r2SCAN+rVV10 run on BN in Immm finished: net magnetization = 0.0 μB per atom
r2SCAN+rVV10 run on KBeBO3 in P2_1 finished: mass per unit volume = 2.63 g/cc, formation energy ΔE_cp relative to the most competing phases = 33 meV atom⁻¹, cohesive energy per atom = 5.92 eV per atom
r²SCAN run on La4As3Te in Cmmm finished: electrical resistivity at 300 K = 26 uOhm cm
HSE run on Ba2TeO5 in P4/mmm finished: formation energy = -2.1 eV per atom
r²SCAN run on Li3Ga2 in R-3m finished: formation energy = -0.4 eV per atom
r²SCAN run on Zr2Sn in P6_3/mmc finished: mean atomic volume = 22 Å³/atom
r2SCAN+rVV10 run on Li4Zn5Si3 in P-6m2 finished: hyperbolic bandwidth = 0.00 eV, metric chroma (C*) = 4, L* colour parameter = 79, a* value = 1, b* value = -4, lowest plasma energy ħω_p over all polarisations = 3.76 eV
r²SCAN run on BaPtF6 in R-3, temperature: 300 finished: four-phonon scattering fraction for heat-carrying modes at 300 K from the Boltzmann transport equation with r2SCAN = 15 %, mean free path above which phonons carry half of the heat at 300 K (Boltzmann transport, r²SCAN) = 11.3 nm
r²SCAN run on CaMgPd2 in Fm-3m finished: mass per unit volume = 6.18 g/cc, formation energy ΔE_cp relative to the most competing phases = 73 meV atom⁻¹, cohesive energy per atom = 3.62 eV per atom, DOS(E_F) = 0.37 per eV per atom
r2SCAN+rVV10 run on Sb3S4Cl in P2_1 finished: formation energy = -0.4 eV per atom
r2SCAN+rVV10 run on BaTiSe3 in Cmc21 finished: net magnetization = 0.0 μB per atom
r2SCAN+rVV10 run on MnSiP2 in I-42d finished: mass per unit volume = 3.10 g/cc, formation energy ΔE_cp relative to the most competing phases = 2 meV atom⁻¹, cohesive energy per atom = 4.22 eV per atom